FeCrO4 in I41md
functional: r²SCAN+U
average volume per atom: 10 A^3/atom

orthorhombic intermetallic Cs$_{3}$SrPtBi in Pmn2$_{1}$
functional: r²SCAN+rVV10
ΔE$_{f}$: -0.5 eV/atom

(110)-oriented pyroxene CaNiGe$_{2}$O$_{6}$ surface
functional: r2SCAN meta-GGA
ionization potential (IP): 6.5 eV

rhombohedral manganese palladium fluoride (Mn$_{3}$PdF$_{8}$) in R$\bar{3}$
functional: HSE06 hybrid DFT
calculated bandgap energy: 2.7 eV

hexagonal manganese hafnium oxide (MnHfO$_{3}$) in P6$_{3}$cm, (11$\bar{2}$1) surface plane
functional: r²SCAN+U
remark: may be polar
surface energy: 1.3 J/m²

monoclinic chromium ruthenium antimonide (Cr$_{2}$RuSb$_{6}$) in P2$_{1}$/c
functional: r²SCAN+rVV10
maximum atomic magnetic moment μ$_{max}$: 2.88 Bohr magnetons
spontaneous magnetization: 0.00 T
energy of the lowest non-ferromagnetic order relative to the ferromagnetic state: -81 meV per magnetic atom

tetragonal strontium ruthenium niobium oxide (Sr$_{2}$RuNbO$_{6}$) in I4$_{1}$22
functional: r2SCAN meta-GGA
remark: the magnetic order is undecided
magnetic moment: 0.1 μB per atom

triclinic MgGa$_{2}$GeO$_{6}$ in P$\bar{1}$
functional: r2SCAN meta-GGA
crystal density: 5.18 g/cm³
energy relative to competing phases: 10 meV atom⁻¹
cohesive energy (E$_{coh}$): 5.04 eV/atom

FeCuGa in P63/mmc, (0001) surface
functional: r2SCAN meta-GGA
WF: 4.1 eV

BiPaHfO6 in C2/m
functional: r2SCAN meta-GGA
ΔE$_{f}$: -3.1 eV/atom

orthorhombic titanium iron silicide (TiFeSi) in Pnma, double counting: fixed, bands: pbesol, kelvin: 600
functional: PBEsol+DMFT at 600 K with a fixed double counting, paramagnetic
DMFT gap in the paramagnetic phase: 0.0 eV
DMFT mass enhancement 1/Z: 2.30
coefficient of the T-linear electronic heat capacity per formula unit in DMFT: 28.3 mJ/(mol K²)
maximum single-axis long-lived local moment of the paramagnetic phase from DMFT: 1.10 Bohr magnetons
maximum root-mean-square z component of the instantaneous local moment in DMFT: 1.97 Bohr magnetons

monoclinic iron gallium vanadium oxide (Fe$_{3}$GaVO$_{8}$) in Cm
functional: r²SCAN+U
shear modulus of elasticity: 70 GPa
Young's modulus: 184 GPa